Simulation summary

Compound & Symmetry & System & Functional & Result \\
\hline
Ba3ZrNb2O9 & P-3m1 & - & r2SCAN meta-GGA & net magnetic moment μ 0.03 μB/atom \\
ordered In$_{0.5}$Al$_{0.5}$N & Pmc2$_1$ & p-type carriers & r2SCAN + SOC & S (300 K, doping 1e+18 cm⁻³) 564 μV/K; S (300 K, doping 1e+19 cm⁻³) 367 μV/K; S (300 K, doping 1e+20 cm⁻³) 181 μV/K; S (300 K, doping 1e+21 cm⁻³) 56 μV/K \\